First-principles data

Compound & Case & Functional & Remark & Initial-state part of the O 1s shift (relative to the substrate's own line) [eV] \\
\hline
(101) surface of α-cristobalite SiO2 bearing 2.4 trimethylsiloxy and 2.4 OH groups per square nanometer & O atom (in O2; bonded to O, and to Si of the surface) of reacted O2 (turned into CH3O2 (with CH3 from the slab, on Si)), coverage 0.61 per nm² & r2SCAN ΔSCF on r2SCAN+rVV10 geometries & its lab check passed, but had no case like this; one of several forms of this termination; other products may be lower & 1.14 \\